Simulation summary

- Aurivillius-phase barium bismuth tantalate in I4/mmm: r2SCAN shifted to the HSE06 gap direct optical absorption onset E_onset at 1 μm⁻¹ 4.25 eV, theoretical excess of the optical onset over the energy gap 0.72 eV, direct optical absorption onset E_onset at 10 μm⁻¹ 4.89 eV, direct absorption coefficient at 589 nm 0.00 per μm, ideal PCE at 0.5 μm absorber thickness (direct transitions only) 0.0 %